Simulation summary

Crystal  System  Functional  Remark  Result
a-SiO2 (4.1 OH/nm²)  reaction [C2H3O2]* + Ru(acac)3 → acac* + [C2H3O2]Ru(acac)2 (Ru(acac)3 = tris(acetylacetonato)ruthenium) at a full inhibitor layer of acetic acid (bound by AcOH + OH* → C2H3O2* + H2O; 3.4 per nm²), 1.45 nm² surface unit cell  optB88-vdW//r2SCAN+rVV10  not checked against measurements; crowded by its periodic images; from a constrained structure, not a true saddle; one patch of a glass that a learned potential made; the slab has a lower form  barrier height measured from the adsorbed state 2.42 eV
Si(100) 2×1 with both atoms of every dimer bearing one H  etch step H2O2(g) → H2O (near the surface, with no covalent bond to it) + O (on its neighbour Si and a further Si), with the surface's Si-Si parted (the first reaction of H2O2 near the Si-Si back bond of (*Ge)(*Si)(*SiH)SiH; Ge in place of one of the site's Si neighbours), surface unit cell of 1.18 nm²  r2SCAN+rVV10  this method missed its lab check on barriers; another bond may react more easily  barrier height measured from the adsorbed state 0.75 eV; TS energy relative to separated reactants 0.46 eV; backward reaction barrier 5.40 eV; effective barrier, defined as the largest rise from any state to a later state 0.75 eV
hydroxylated monoclinic HfO2(-111), with 2.3 terminal OH and 2.3 bridging OH per nm²  reaction Mo(CO)6 → Mo(CO)5* + CO (neutral ligand's displacement), 1.31 nm² cell  ωB97M-V//r2SCAN+rVV10  not checked against measurements; a more strongly bound state lies off this path; the barrier may be largely the molecule's release from another site  ΔE‡ (from the adsorbed state) 1.24 eV; Ea,overall incl. desorption (largest energy increase from any state to a later one) 1.24 eV
otherwise adsorbate-free Si(001)-(2×1) slab containing rebonded SB steps  reaction CH3* + H* → CH4(g) (recombinative desorption) at the two atoms of the upper terrace's last dimer (Ge-CH3 and Ge-H), surface cell area 4.73 nm²  rev-vdW-DF2//r2SCAN+rVV10  r2SCAN+rVV10 missed its lab check on barriers; a higher saddle may lie on the way; other bonds change too; the steps were kept buckled, though a level form with spins is lower in some methods; the surface rearranged as it relaxed  activation energy Ea 1.98 eV
amorphous phase of Si3N4  reaction Si-N + HF → Si-F + H-N of one molecule with one Si-N bond, at the bond with the lowest-energy activated complex found  PBE0-D3(BJ) on r2SCAN+rVV10 geometries  barely checked against measurements; a learned potential made the glass; probably about 0.2 eV too low, to judge by coupled cluster on molecules; the molecule may have easier ways to react; the attacked bond doesn't fully break  ΔE‡ relative to the molecule's lowest minimum beside the bond 0.31 eV
W (110), bare  reaction iPrOH → C3H7O* + H* (by C-H scission; iPrOH = isopropanol), 1.13 nm² surface unit cell  rev-vdW-DF2//r2SCAN+rVV10  r2SCAN+rVV10 missed its lab check on barriers; a lower path may exist  barrier height measured from the adsorbed state 0.67 eV; TS energy relative to separated reactants -0.36 eV
H-covered Ge(111)  reaction SiHCl3(g) + H* → SiHCl2* + HCl(g) (exchange with a surface group; the two bonds swap partners) at a surface Ge atom, 1.25 nm² cell  HSE06-D3(BJ)//r2SCAN+rVV10  not checked against measurements  ΔE‡ (from the adsorbed state) 1.95 eV; transition state energy with respect to the isolated reactants 1.55 eV; Eb,rev referenced to the adsorbed products 1.59 eV; Ea,overall incl. desorption (largest energy increase from any state to a later one) 1.95 eV
clean TiN (100) facet  reaction OctSH → C8H17S* + H* (by S-H scission, on the surface's metal atoms; OctSH = 1-octanethiol), 1.78 nm² surface unit cell  optB88-vdW//r2SCAN+rVV10  r2SCAN+rVV10 missed its lab check on barriers; a structure isn't fully relaxed; crowded by its periodic images  barrier height measured from the adsorbed state 0.69 eV; TS energy relative to separated reactants -0.87 eV
GaN(0001) with adsorbed H  reaction Al(CH3)3(g) + H* → Al(CH3)2* + CH4(g) (exchange with a surface group; the molecule's C atom bonds to the surface group's H atom, and the rest of the molecule stays on the surface) at a surface Ga atom, 75% H coverage of the top-layer atoms, lateral cell area 1.05 nm²  ωB97M-V//r2SCAN+rVV10  not checked against measurements; other bonds change too  Ea (relative to the path's starting point) 2.03 eV; transition state energy with respect to the isolated reactants 0.60 eV; Eb,rev referenced to the adsorbed products 2.26 eV
bare Cu(111) facet  reaction EtSH → SEt* + H* (dissociative adsorption), surface cell area 0.88 nm²  rev-vdW-DF2//r2SCAN+rVV10  r2SCAN+rVV10 missed its lab check on barriers  ΔE‡ (from the adsorbed state) 0.44 eV; transition state energy with respect to the isolated reactants -0.29 eV; backward reaction barrier 0.86 eV; energetic span of the reaction path (largest rise from any state to a later one) 0.44 eV